DFT results

r2SCAN predicts that interstitial C at the Σ9 (221)[1-10] symmetric tilt grain boundary in fluorite CoSi2 (most energetically favourable interstice, solute density of one atom per 1.27 nm²) (remark: not checked against measurements; it's nearly two separate defects in one place) has a segregation energy from its most stable form, which pushes one Co off its site into an interstice, in bulk CoSi2 (negative if bound) of -0.46 eV. PBEsol on HSE06 geometries predicts that La on Hf's site next to W on Hf's site in monoclinic HfO2 (P21/c) (charge -2, spin 3/2, about C1 symmetry, nucleus: O with 3 Hf at 2.03 to 2.13 Å, 2.86 Å from the atom with the most spin) has an isotropic hyperfine interaction with the oxygen-17 nucleus of -7.35 MHz, a uniaxial hyperfine constant b of the oxygen-17 nucleus (A∥ = a + 2b) of -1.31 MHz, a ¹⁷O nuclear quadrupole coupling e²Qq/h of 2.02 MHz and a net spin within the atom's Voronoi cell of 0.042 electrons. LAK on r²SCAN geometries gives an H atom (of a hydroxyl; nearest O at 0.989 and 1.92 Å; its O has Ga at 2.08 Å (which has 5 O), In at 2.18 Å (5 O), In at 2.38 Å (6 O)) at interstitial H (charge +1; as a hydroxyl; nearest metals Ga at 2.4 Å, Zn at 2.5 Å, In at 2.6 Å, In at 2.8 Å and Zn at 3.4 Å) in amorphous In-Ga-Zn oxide (In:Ga:Zn = 1:4:1) (remark: such values missed their lab check, which had only other elements; a learned potential made the glass) a C_Q(²H) of 0.225 MHz and an electric field gradient asymmetry parameter of 0.04. r²SCAN+rVV10 gives the ligand transfer F* + SiCl4 → Cl* + SiFCl3, which hands Cl to a top Zr atom (originally bonded to 6 F; already with 2 Cl in place of as many F) on β-ZrF4(100) (1.54 nm² cell) a r(Cl-Zr) at the TS, bond formed of 2.54 angstrom, a r(Si-F) at the TS, bond formed of 1.73 angstrom, a r(Si-Cl) at the TS, bond broken of 2.65 angstrom, a F-Zr distance at the transition state, a bond that the reaction breaks, shorter of two of 2.21 angstrom, a F-Zr distance at the transition state, a bond that the reaction breaks, longer of two of 3.64 angstrom and a lower bound on the barrier's imaginary frequency along the reaction coordinate at the transition state of 125 cm-1. r2SCAN gives Ni substituting for Al at the Σ3 (112)[1-10] symmetric tilt grain boundary in L12 Al3Sc (substituting for Al 0.3 Å from the boundary plane, one solute atom per 1.64 nm²) (remark: not checked against measurements) an E_seg vs. substitutional solute in bulk Al₃Sc (E_seg < 0: segregation favored) of 0.00 eV. RPBE on r²SCAN geometries predicts that Sc on Si's site in RhSi (Pnma) (remark: not checked against measurements) has a dissolution energy of Sc with elemental bulk Sc and Si as reference states of 0.88 eV. B2GP-PLYP-D3(BJ)//ωB97X-D3(BJ) predicts that gaseous HfH3 (name: hafnium trihydride) (remark: this method's mean absolute error is over its lab check's limit; a ground state's spin is unsure) has an EA_adiab of 0.49 eV. r2SCAN predicts that a Zn atom (bonded to 4 O; to 5 O without the defect; 2.79 Å from the defect) at interstitial H (charge +1; as a hydroxyl; nearest metals Zn at 2.4 Å, Zn at 2.4 Å, Zn at 2.5 Å, Zn at 2.6 Å and Zn at 2.8 Å) in Ga-Zn-O in the amorphous phase (Ga:Zn at. ratio 1:5) (remark: such values missed their lab check; a learned potential made the glass; includes a lasting rearrangement of the glass) has a ⁶⁷Zn quadrupolar coupling constant C_Q of 27.4 MHz and an electric field gradient asymmetry parameter of 0.89.